{"formula": "Ag2InSnTe4", "sg": "I-42m", "case": "Al substituting for Sn, 1 in 4", "xc": "MACE-MPA-0 (machine-learned potential)", "substitution energy [eV]": -0.77}
{"formula": "Ti4Al3", "sg": "Cmmm", "case": "neutral Ti vacancy (15-fold site), 28-atom cell, Al-rich", "xc": "MS1", "remark": "doubtful: it includes the strain energy of another functional's geometry", "formation energy [eV]": 3.03}
{"formula": "Co1 Cr1 Ni1 Pt1", "sg": "Pmmm, no. 47", "xc": "r2SCAN meta-GGA", "magnetic moment [μB per atom]": 1.08}
{"formula": "Mn1 Ni2 Pd1", "sg": "P4/mmm, no. 123", "case": "neutral interstitial C atom (C_i), calculated in a cell of 32 atoms", "xc": "r2SCAN meta-GGA", "density of states within about 0.4 eV of the Fermi level [states/eV per atom]": 0.579, "spin polarisation near the Fermi level [%]": -37.79, "net spin moment of the cell [μB]": 42.35, "largest spin moment on one atom [μB]": 3.887}
{"formula": "CaAuAl2", "sg": "Cmcm", "case": "In substituting for Al, 1 in 16", "xc": "DFT (PBEsol)", "substitution energy [eV]": 0.12}
{"formula": "Sc2FeAu", "sg": "P4/mmm", "case": "neutral Au-on-Fe antisite, 32-atom cell", "xc": "r2SCAN meta-GGA", "density of states within about 0.4 eV of the Fermi level [states/eV per atom]": 0.542}
{"formula": "Y2RhZn6", "sg": "P-3m1", "case": "(11-20) surface, 8.4 Å film", "xc": "SevenNet-0 (machine-learned potential)", "surface energy [J/m²]": 1.05}
{"formula": "Sc2InAl3N6", "sg": "P-3m1", "case": "Ge substituting for Al (site 2 of 2), 1 in 12", "xc": "r2SCAN+D3(BJ)-ATM", "substitution energy [eV]": 4.13}